Calculated properties

According to r²SCAN, Ti$_2$MoWGe$_4$Si$_4$ in C222 has an average nearest-neighbor distance around Mo (CN = 10) of 2.715 angstrom.

According to r²SCAN, Nb2MoAl12 in Cm has an average nearest-neighbor distance around Mo (CN = 10) of 2.694 angstrom and an average nearest-neighbor distance around Nb (CN = 10) of 2.767 angstrom.